DFT results

TiNbC<sub>2</sub> (P4/mmm) by rev-vdW-DF2 → density of states within about 0.2 eV of the Fermi level 0.330 states/eV per atom, mean Fermi velocity 6.254 10⁵ m/s